Simulation summary

Compound  Case  Functional  Remark  Isotropic HFCC of ⁶⁷Zn [MHz]  ⁶⁷Zn HFC tensor principal value of least magnitude [MHz]  ⁶⁷Zn hyperfine coupling Ayy (intermediate-magnitude principal value) [MHz]  Principal ⁶⁷Zn hyperfine coupling constant of largest magnitude [MHz]
amorphous Ga-Zn-O with Ga:Zn = 1:2  Zn atom (neighbours O at 1.87 and 1.88 Å; nearest metal Zn at 2.59 Å; 2.51 Å from the defect) at an O vacancy holding one H (charge 0; as H on metal; the missing O was bonded to 1 Ga and 3 Zn; nearest metals Ga at 2.0 Å, Zn at 2.0 Å, Zn at 2.5 Å, Zn at 2.5 Å and Zn at 2.8 Å)  LAK on r2SCAN geometries  not checked against measurements; a learned potential made the glass; the isotropic part lacks core polarization; this form is never the stable one in HSE06  307  294  300  327
amorphous In-Ga-Zn-O (In:Ga:Zn = 1:1:2)  Zn atom (neighbours O at 1.95, 1.98, 2.04 and 2.10 Å; nearest metal Zn at 2.85 Å; 3.1 Å from the defect) at an O vacancy with one H 4.7 Å away (charge 0; as H on metal; the missing O was bonded to 1 In and 2 Zn; the metals nearest to the vacant site are In at 1.6 Å, Zn at 2.2 Å, Zn at 2.4 Å, Zn at 3.1 Å and Ga at 3.4 Å)  r²SCAN  not checked against measurements; a learned potential made the glass; it may ionize in a larger cell; the isotropic part lacks core polarization; this form is never the stable one in HSE06  6.3  6.1  6.2  6.6
amorphous In-Ga-Zn-O (In:Ga:Zn = 1:3:2)  Zn atom (neighbours O at 1.86 and 1.89 Å; nearest metal Ga at 2.79 Å; 1.39 Å from the defect) at an O vacancy with one H 3.9 Å away (charge 0; as H on metal; the missing O was bonded to 2 Ga and 1 Zn; the metals nearest to the vacant site are Zn at 1.4 Å, Ga at 1.9 Å, Ga at 2.3 Å, Zn at 3.1 Å and Zn at 3.7 Å)  r²SCAN  not checked against measurements; a learned potential made the glass; the isotropic part lacks core polarization; this form is never the stable one in HSE06  178  164  172  197